Calculated properties

r2SCAN predicts that the (001) surface of D022 TaPd3 [I4/mmm] has a surface energy σ of 2.14 J m⁻².
r2SCAN gives a (001)-oriented surface of AlInZnGeSb$_4$ [I$\bar{4}$, tetragonal] (remark: may be polar) a surface energy σ of 0.62 J m⁻².